NO on Al/Ni-terminated NiAl(110) was studied in detailed balance with unit sticking on r²SCAN+rVV10//rev-vdW-DF2 (remark: the same calculation in rev-vdW-DF2 missed its lab check on binding energies), where its log10 of the desorption rate constant in s⁻¹ at 200 °C equals -5.6, its log10 of the desorption rate constant in s⁻¹ at 300 °C equals -1.7 and its log10 of the desorption rate constant in s⁻¹ at 400 °C equals 1.0.